We ran revTPSS on tetragonal Pt₁₂GaPbAl₂ (space group #139) and found that its heat of formation is -0.50 eV atom⁻¹.
When Hf3Ni2SiGe3 (space group Cm) is calculated with PET-OMat-S (machine-learned potential), the heat of formation is -0.60 eV atom⁻¹.
We ran optB88-vdW on ZrTiTaGe2 (space group Cmmm) and found that its heat of formation is -0.54 eV atom⁻¹.
When monoclinic In₃Al₂Ga₂P₂As₅ (space group #8) is calculated with PBEsol, the heat of formation is -0.30 eV atom⁻¹.